r2SCAN predicts that CuMg₂Sr (#63) has a DOS near EF (about ±0.4 eV) of 0.518 states/eV per atom.